Relaxed structures from a DFT study of interstitial Be at the Ga core of the 30° Shockley partial in GaSb (F-43m)

They can include metastable forms and reference structures, such as a clean host or a free molecule. Learned potentials proposed many of the starting structures, and made any amorphous part.

The defect in the dipole's cell (BeGa288Sb288, charge +2), relaxed in r2SCAN:
577
Lattice="23.1983 -21.2788 1.0439 21.9976 21.2788 -0.9209 0 0 17.3492" pbc="T T T"
Sb 13.517 10.183 -0.385
Ga 31.074 11.068 -0.314
Sb 18.606 6.636 -0.199
Sb 26.125 6.628 -0.167
Ga 21.115 7.511 -0.165
Ga 28.617 7.511 -0.226
Sb 21.089 10.165 -0.177
Sb 28.592 10.16 -0.228
Ga 16.046 11.046 -0.248
Ga 23.595 11.046 -0.172
Sb 16.08 13.712 -0.224
Ga 26.097 14.588 -0.164
Ga 18.671 3.982 -0.128
Ga 26.191 3.978 -0.113
Sb 23.597 13.702 -0.133
Ga 18.604 14.59 -0.143
Sb 18.666 17.249 -0.056
Sb 26.123 17.243 -0.084
Ga 23.825 0.435 0.048
Ga 21.19 18.155 -0.024
Sb 14.02 -0.484 0.149
Ga 16.463 0.448 0.057
Ga 29.044 -3.089 0.241
Ga 14.039 -3.146 0.304
Sb 34.218 -3.886 0.407
Ga 11.612 -6.827 0.501
Ga 34.196 -6.573 0.523
Sb 11.63 -4.215 0.509
Sb 9.081 -7.58 0.641
Ga 6.612 -3.133 0.773
Ga 36.757 -3.057 0.896
Sb 6.65 -0.455 0.935
Ga 4.215 0.481 1.049
Sb 44.592 -0.457 1.189
Ga 42.118 0.451 1.25
Sb 4.569 3.121 1.307
Sb 36.946 -0.412 1.358
Ga 7.125 3.987 1.377
Sb 7.182 6.65 1.479
Ga 37.33 4.063 1.612
Sb 37.36 6.699 1.656
Ga 9.718 7.494 1.693
Sb 12.361 3.042 1.831
Sb 34.831 3.264 1.802
Ga 32.355 7.571 1.793
Sb 32.343 10.208 1.826
Ga 12.254 11.09 1.76
Ga 14.866 3.972 1.948
Sb 14.812 6.633 1.862
Sb 29.882 6.645 1.934
Sb 17.315 10.173 1.933
Sb 10.368 -0.676 2.003
Ga 29.929 3.993 1.991
Sb 22.372 6.625 2.013
Ga 17.33 7.512 1.955
Ga 24.871 7.507 2.003
Sb 24.843 10.159 1.993
Ga 19.831 11.049 1.989
Ga 27.34 11.039 1.95
Sb 19.848 13.707 2.029
Sb 27.334 13.689 1.985
Ga 22.359 14.595 2.048
Sb 32.491 -0.416 2.073
Sb 19.94 3.091 2.065
Sb 27.453 3.094 2.059
Ga 22.439 3.973 2.074
Sb 22.407 17.251 2.137
Ga 24.914 18.152 2.113
Sb 25.129 -0.453 2.209
Ga 20.095 0.443 2.24
Ga 27.614 0.445 2.156
Sb 17.61 -0.451 2.287
Ga 12.737 0.435 2.261
Sb 20.267 -18.165 2.381
Ga 22.774 -17.263 2.351
Sb 22.836 -14.609 2.43
Ga 25.349 -13.724 2.442
Ga 22.831 -6.641 2.439
Sb 22.767 -3.988 2.369
Ga 17.754 -3.103 2.394
Ga 25.265 -3.104 2.37
Ga 32.803 -3.023 2.444
Ga 34.8 0.712 2.448
Ga 17.857 -13.704 2.492
Sb 17.856 -11.056 2.52
Sb 25.37 -11.066 2.473
Ga 20.355 -10.175 2.472
Ga 27.886 -10.189 2.519
Sb 20.33 -7.523 2.455
Sb 27.876 -7.528 2.493
Ga 15.317 -6.662 2.535
Sb 15.274 -4.009 2.482
Sb 30.321 -3.981 2.461
Ga 30.39 -6.642 2.563
Ga 10.339 -3.265 2.615
Sb 32.942 -11.099 2.684
Ga 12.852 -10.219 2.66
Sb 12.837 -7.579 2.694
Sb 35.487 -7.491 2.726
Ga 7.828 -6.714 2.827
Sb 7.844 -4.072 2.887
Ga 38.026 -6.675 2.982
Sb 38.081 -4.004 3.024
Ga 8.112 0.45 2.993
Ga 40.637 -3.128 3.17
Sb 3.05 -0.459 3.221
Ga 0.579 0.459 3.289
Sb 40.875 -0.472 3.411
Ga 38.401 0.391 3.456
Sb 8.434 3.066 3.531
Sb 38.534 3.077 3.733
Ga 36.116 7.563 3.843
Ga 11 3.878 3.924
Sb 10.996 6.571 3.893
Ga 33.611 4.186 3.967
Sb 33.591 6.789 3.975
Ga 13.516 7.492 4.005
Sb 13.521 10.176 3.951
Ga 31.093 11.055 4.021
Sb 31.199 3.111 4.149
Sb 18.598 6.628 4.14
Ga 28.628 7.523 4.11
Sb 28.598 10.171 4.109
Ga 16.045 11.05 4.09
Sb 16.072 13.721 4.124
Ga 31.267 0.437 4.248
Sb 16.15 3.088 4.16
Ga 18.664 3.972 4.213
Ga 26.194 3.977 4.223
Sb 26.137 6.629 4.168
Ga 21.109 7.508 4.174
Sb 21.089 10.164 4.16
Ga 23.595 11.049 4.166
Sb 23.608 13.706 4.203
Ga 18.598 14.59 4.202
Ga 26.111 14.594 4.172
Sb 26.16 17.253 4.25
Sb 23.708 3.088 4.253
Sb 18.648 17.249 4.3
Ga 21.169 18.153 4.319
Sb 21.393 -0.451 4.395
Sb 28.806 -0.446 4.386
Ga 16.293 0.443 4.426
Ga 23.876 0.439 4.37
Sb 24.004 -18.158 4.512
Ga 26.528 -17.258 4.528
Ga 21.507 -3.102 4.528
Sb 13.792 -0.479 4.543
Ga 19.03 -17.277 4.57
Sb 19.082 -14.618 4.642
Sb 26.601 -14.6 4.615
Ga 21.586 -13.726 4.607
Sb 21.599 -11.069 4.638
Ga 24.107 -10.185 4.637
Sb 24.088 -7.528 4.618
Ga 26.597 -6.652 4.645
Ga 19.078 -6.644 4.626
Sb 19.018 -3.993 4.561
Sb 26.535 -3.996 4.565
Ga 14.011 -3.128 4.645
Ga 29.032 -3.09 4.593
Ga 29.127 -13.721 4.681
Sb 29.164 -11.052 4.703
Ga 16.609 -10.18 4.7
Sb 16.585 -7.533 4.69
Sb 34.232 -3.814 4.72
Sb 14.123 -11.085 4.795
Ga 31.695 -10.178 4.827
Sb 31.7 -7.481 4.769
Ga 11.549 -6.652 4.847
Ga 34.253 -6.643 4.896
Sb 11.525 -3.983 4.861
Sb 9.075 -7.576 4.978
Ga 34.897 0.803 4.973
Ga 6.672 -3.144 5.104
Sb 6.916 -0.478 5.211
Ga 36.942 -3.154 5.255
Ga 4.417 0.453 5.338
Be 34.875 -1.514 5.639
Sb 44.505 -0.457 5.554
Ga 42.032 0.461 5.638
Sb 4.597 3.11 5.633
Sb 37.192 -0.473 5.739
Ga 7.14 3.978 5.694
Sb 7.193 6.644 5.804
Ga 37.351 4.053 5.917
Sb 37.36 6.692 5.99
Ga 9.725 7.491 6.023
Sb 34.861 3.211 6.064
Ga 12.258 11.077 6.092
Sb 12.321 3.023 6.188
Sb 14.799 6.616 6.205
Ga 32.35 7.577 6.181
Sb 32.341 10.211 6.185
Ga 14.846 3.948 6.293
Ga 29.921 3.993 6.3
Sb 22.374 6.625 6.348
Sb 29.877 6.644 6.274
Ga 17.32 7.502 6.292
Ga 24.873 7.506 6.336
Sb 17.311 10.164 6.269
Sb 24.841 10.157 6.33
Ga 19.829 11.042 6.325
Ga 27.339 11.034 6.289
Sb 27.328 13.683 6.329
Sb 32.716 -0.387 6.404
Sb 19.945 3.091 6.4
Sb 27.445 3.095 6.402
Ga 22.443 3.973 6.411
Sb 19.852 13.701 6.364
Ga 22.362 14.594 6.379
Ga 24.923 18.158 6.436
Ga 20.122 0.442 6.535
Ga 27.569 0.446 6.546
Sb 22.416 17.251 6.463
Sb 17.643 -0.456 6.557
Sb 25.097 -0.458 6.573
Sb 20.252 -18.159 6.728
Ga 22.766 -17.26 6.692
Sb 22.763 -3.991 6.712
Ga 17.756 -3.108 6.718
Ga 25.261 -3.108 6.715
Sb 22.831 -14.606 6.77
Ga 17.858 -13.71 6.826
Ga 25.343 -13.716 6.781
Sb 25.372 -11.058 6.81
Ga 20.353 -10.178 6.813
Sb 20.326 -7.525 6.799
Sb 27.884 -7.518 6.829
Ga 22.827 -6.644 6.781
Sb 15.277 -4.013 6.801
Sb 30.342 -3.968 6.801
Ga 12.569 0.418 6.762
Sb 17.854 -11.061 6.86
Ga 27.89 -10.181 6.861
Ga 15.322 -6.666 6.86
Ga 30.405 -6.638 6.919
Ga 32.862 -3.078 6.904
Sb 32.944 -11.102 7.024
Ga 12.851 -10.223 6.961
Sb 12.841 -7.585 6.958
Sb 35.493 -7.51 7.117
Ga 10.309 -3.261 7.139
Ga 7.821 -6.726 7.171
Ga 38.028 -6.674 7.343
Sb 7.819 -4.087 7.261
Sb 38.078 -4.007 7.489
Ga 40.62 -3.114 7.527
Sb 3.104 -0.451 7.479
Ga 7.939 0.477 7.499
Ga 0.629 0.459 7.564
Sb 10.29 -0.669 7.752
Sb 40.757 -0.449 7.794
Sb 8.394 3.088 7.887
Ga 38.288 0.515 8.041
Sb 38.513 3.164 8.098
Sb 10.985 6.578 8.236
Ga 36.113 7.566 8.183
Ga 10.977 3.891 8.273
Ga 33.626 4.001 8.322
Sb 33.631 6.658 8.295
Ga 13.509 7.495 8.343
Sb 13.519 10.176 8.292
Sb 28.592 10.157 8.446
Ga 16.047 11.042 8.428
Ga 31.075 11.066 8.361
Sb 16.168 3.086 8.495
Sb 31.161 3.126 8.481
Ga 18.67 3.982 8.546
Sb 18.605 6.636 8.476
Sb 26.125 6.627 8.508
Ga 21.114 7.511 8.51
Ga 28.618 7.508 8.451
Sb 21.088 10.166 8.498
Ga 23.593 11.047 8.503
Sb 16.083 13.708 8.468
Sb 23.596 13.703 8.543
Ga 18.605 14.591 8.534
Ga 26.096 14.589 8.51
Ga 31.402 0.496 8.638
Sb 23.703 3.085 8.593
Ga 26.191 3.978 8.567
Sb 18.672 17.25 8.631
Sb 26.122 17.244 8.591
Sb 21.339 -0.452 8.743
Sb 28.915 -0.449 8.677
Ga 16.461 0.448 8.731
Ga 23.826 0.434 8.721
Ga 21.193 18.156 8.651
Sb 24.013 -18.16 8.84
Sb 14.019 -0.484 8.823
Ga 19.031 -17.257 8.919
Ga 26.536 -17.264 8.852
Sb 26.602 -14.607 8.942
Ga 21.587 -13.719 8.948
Sb 19.002 -3.989 8.9
Sb 26.551 -3.988 8.899
Ga 21.494 -3.103 8.866
Sb 19.082 -14.603 8.986
Ga 29.128 -13.74 9.012
Sb 21.605 -11.064 8.976
Sb 29.157 -11.072 9.04
Ga 16.596 -10.186 9.038
Ga 24.112 -10.18 8.977
Sb 16.568 -7.535 9.029
Sb 24.097 -7.524 8.954
Ga 19.062 -6.643 8.965
Ga 26.606 -6.645 8.984
Ga 14.038 -3.147 8.978
Ga 29.058 -3.095 8.951
Sb 14.097 -11.066 9.131
Sb 31.688 -7.512 9.117
Sb 34.239 -3.895 9.135
Ga 31.68 -10.194 9.166
Ga 11.612 -6.828 9.175
Ga 34.203 -6.585 9.233
Sb 11.629 -4.216 9.183
Sb 9.081 -7.582 9.315
Ga 6.611 -3.132 9.447
Ga 36.781 -3.036 9.63
Sb 6.65 -0.454 9.607
Ga 4.214 0.48 9.72
Sb 44.591 -0.456 9.854
Ga 42.117 0.454 9.926
Sb 4.568 3.12 9.981
Sb 36.929 -0.398 10.125
Ga 7.124 3.985 10.051
Sb 7.18 6.647 10.154
Ga 37.316 4.074 10.31
Sb 37.358 6.706 10.337
Ga 9.716 7.492 10.368
Ga 12.254 11.085 10.433
Sb 12.36 3.042 10.505
Sb 34.836 3.223 10.51
Sb 14.811 6.633 10.538
Ga 32.361 7.561 10.467
Sb 32.345 10.199 10.496
Ga 14.865 3.973 10.622
Sb 29.885 6.638 10.607
Ga 17.329 7.512 10.63
Sb 17.315 10.171 10.611
Ga 27.34 11.04 10.623
Sb 10.367 -0.677 10.678
Sb 19.939 3.091 10.738
Sb 27.454 3.091 10.736
Ga 22.438 3.973 10.748
Ga 29.933 3.986 10.686
Sb 22.371 6.625 10.688
Ga 24.87 7.508 10.678
Sb 24.842 10.16 10.667
Ga 19.83 11.049 10.665
Sb 19.847 13.708 10.707
Sb 27.333 13.69 10.658
Ga 22.357 14.596 10.723
Sb 32.538 -0.443 10.838
Ga 27.619 0.441 10.836
Sb 22.408 17.252 10.813
Ga 24.914 18.152 10.788
Sb 25.131 -0.455 10.877
Ga 12.736 0.434 10.936
Ga 20.095 0.443 10.912
Ga 22.773 -17.263 11.024
Sb 22.768 -3.988 11.042
Ga 25.267 -3.105 11.047
Sb 17.609 -0.45 10.961
Sb 20.266 -18.162 11.06
Sb 22.835 -14.609 11.105
Ga 25.347 -13.726 11.116
Sb 25.368 -11.068 11.147
Ga 20.355 -10.174 11.147
Sb 20.33 -7.522 11.129
Ga 22.831 -6.641 11.113
Ga 17.753 -3.103 11.068
Ga 17.855 -13.701 11.171
Sb 17.856 -11.054 11.195
Ga 27.883 -10.192 11.196
Sb 27.873 -7.532 11.169
Ga 15.316 -6.662 11.209
Sb 15.274 -4.009 11.155
Sb 30.346 -3.987 11.155
Ga 32.85 -3.066 11.218
Ga 12.851 -10.22 11.334
Ga 30.385 -6.648 11.256
Ga 10.339 -3.265 11.289
Sb 32.941 -11.105 11.363
Sb 12.837 -7.58 11.366
Sb 35.481 -7.511 11.428
Ga 34.813 0.722 11.363
Ga 7.828 -6.714 11.5
Sb 7.843 -4.072 11.562
Ga 38.014 -6.664 11.662
Ga 8.11 0.45 11.668
Sb 38.076 -4.001 11.757
Ga 40.624 -3.126 11.848
Sb 3.049 -0.459 11.892
Ga 0.578 0.458 11.959
Sb 40.895 -0.472 12.081
Ga 38.438 0.405 12.202
Sb 8.433 3.065 12.205
Sb 38.544 3.093 12.412
Ga 36.111 7.57 12.523
Ga 10.999 3.879 12.598
Sb 10.995 6.57 12.569
Sb 13.518 10.174 12.629
Ga 33.618 4.183 12.661
Sb 33.59 6.786 12.652
Ga 13.514 7.494 12.681
Ga 31.095 11.054 12.69
Sb 16.149 3.09 12.835
Sb 31.204 3.1 12.831
Sb 18.598 6.628 12.815
Sb 26.137 6.629 12.841
Ga 21.108 7.508 12.849
Ga 28.628 7.525 12.78
Sb 21.088 10.164 12.835
Sb 28.598 10.172 12.78
Ga 23.595 11.05 12.84
Ga 16.041 11.052 12.766
Sb 16.066 13.72 12.8
Ga 26.111 14.595 12.846
Sb 23.707 3.088 12.926
Ga 18.663 3.972 12.888
Ga 26.193 3.976 12.899
Sb 23.607 13.707 12.878
Ga 18.59 14.592 12.877
Sb 26.159 17.254 12.925
Ga 23.875 0.439 13.039
Ga 31.259 0.424 12.99
Sb 18.646 17.25 12.974
Ga 21.167 18.152 12.995
Sb 21.392 -0.45 13.066
Sb 28.798 -0.455 13.059
Ga 16.293 0.445 13.101
Sb 24.001 -18.16 13.186
Ga 19.028 -17.263 13.248
Ga 26.525 -17.262 13.201
Sb 19.018 -3.992 13.234
Sb 26.536 -3.998 13.238
Ga 21.507 -3.102 13.2
Sb 13.793 -0.478 13.218
Sb 19.088 -14.609 13.319
Sb 26.596 -14.606 13.289
Ga 21.589 -13.721 13.282
Sb 21.601 -11.065 13.313
Ga 24.107 -10.184 13.312
Sb 24.086 -7.529 13.292
Ga 26.594 -6.652 13.32
Ga 19.079 -6.643 13.3
Ga 14.011 -3.127 13.319
Ga 29.036 -3.098 13.279
Ga 29.12 -13.729 13.356
Sb 29.155 -11.065 13.378
Ga 16.609 -10.177 13.375
Sb 16.586 -7.531 13.364
Sb 31.695 -7.508 13.445
Sb 34.249 -3.886 13.442
Sb 14.122 -11.079 13.47
Ga 31.679 -10.187 13.502
Ga 11.55 -6.653 13.521
Ga 34.213 -6.574 13.549
Sb 11.525 -3.983 13.535
Sb 9.075 -7.577 13.65
Ga 6.671 -3.144 13.779
Ga 36.816 -3.081 13.921
Sb 6.914 -0.478 13.886
Ga 34.898 0.712 13.87
Ga 4.413 0.452 14.013
Sb 44.519 -0.459 14.229
Ga 42.049 0.455 14.308
Sb 4.595 3.11 14.308
Sb 37.177 -0.462 14.369
Ga 7.139 3.977 14.369
Sb 7.191 6.642 14.479
Ga 37.346 4.075 14.59
Sb 34.876 3.211 14.745
Sb 37.368 6.707 14.665
Ga 9.723 7.492 14.698
Ga 32.347 7.586 14.85
Ga 12.253 11.09 14.766
Sb 12.321 3.024 14.863
Sb 14.798 6.619 14.882
Sb 29.875 6.653 14.945
Sb 17.311 10.165 14.943
Sb 32.341 10.218 14.858
Ga 14.845 3.951 14.969
Ga 29.92 4.004 14.965
Sb 22.375 6.625 15.022
Ga 17.32 7.503 14.968
Ga 24.874 7.506 15.009
Sb 24.842 10.157 15.003
Ga 19.828 11.043 15
Ga 27.34 11.034 14.962
Sb 19.851 13.702 15.036
Sb 27.329 13.683 15.003
Sb 32.739 -0.374 15.078
Sb 19.946 3.091 15.074
Sb 27.446 3.095 15.074
Ga 22.443 3.973 15.085
Ga 22.361 14.594 15.054
Sb 22.415 17.251 15.138
Ga 24.923 18.158 15.112
Sb 17.645 -0.455 15.232
Sb 25.086 -0.457 15.245
Ga 20.124 0.443 15.209
Ga 27.555 0.445 15.209
Sb 20.254 -18.161 15.4
Ga 22.764 -17.261 15.367
Sb 22.831 -14.607 15.444
Sb 22.761 -3.99 15.385
Ga 17.757 -3.107 15.392
Ga 25.258 -3.107 15.383
Ga 12.569 0.418 15.437
Ga 17.862 -13.698 15.501
Ga 25.342 -13.717 15.456
Sb 17.859 -11.052 15.535
Sb 25.37 -11.06 15.485
Ga 20.357 -10.173 15.488
Ga 27.886 -10.182 15.533
Sb 20.328 -7.522 15.474
Sb 27.882 -7.52 15.503
Ga 15.324 -6.664 15.535
Ga 22.828 -6.642 15.456
Sb 15.278 -4.012 15.475
Sb 30.365 -3.962 15.474
Ga 32.869 -3.011 15.505
Ga 12.852 -10.22 15.637
Sb 12.842 -7.582 15.633
Ga 30.397 -6.628 15.577
Sb 32.942 -11.105 15.695
Sb 35.475 -7.507 15.756
Ga 7.823 -6.727 15.844
Ga 10.309 -3.261 15.814
Sb 7.82 -4.088 15.935
Ga 38.005 -6.661 16.006
Sb 38.055 -3.997 16.103
Ga 40.598 -3.118 16.194
Sb 3.105 -0.451 16.159
Ga 0.63 0.459 16.243
Ga 7.938 0.476 16.174
Sb 10.29 -0.669 16.426
Sb 40.784 -0.456 16.468
Ga 38.315 0.499 16.587
Sb 8.394 3.089 16.562
Sb 38.519 3.151 16.752
Ga 10.977 3.892 16.948
Ga 33.625 4.034 16.944
Sb 10.985 6.58 16.91
Ga 36.112 7.571 16.853
Sb 33.624 6.683 16.973
Ga 13.508 7.5 17.021
Sb 31.163 3.146 17.144
Ga 31.361 0.511 17.177
Sb 16.169 3.086 17.17
Sb 28.891 -0.442 17.348
Sb 23.703 3.085 17.267
Sb 21.338 -0.451 17.42
Sb 24.013 -18.16 17.515
Ga 26.535 -17.264 17.527
Ga 21.494 -3.102 17.54
Ga 19.029 -17.259 17.589
Sb 26.602 -14.608 17.617
Ga 21.588 -13.719 17.622
Sb 24.096 -7.524 17.63
Ga 19.063 -6.642 17.64
Sb 19.003 -3.988 17.575
Sb 26.542 -3.987 17.571
Sb 19.085 -14.605 17.658
Ga 29.128 -13.74 17.685
Sb 21.606 -11.064 17.651
Sb 29.156 -11.071 17.712
Ga 16.597 -10.182 17.712
Ga 24.112 -10.18 17.651
Sb 16.569 -7.532 17.705
Ga 26.605 -6.644 17.654
Sb 14.099 -11.061 17.807
Ga 31.678 -10.191 17.834
Sb 31.685 -7.51 17.776
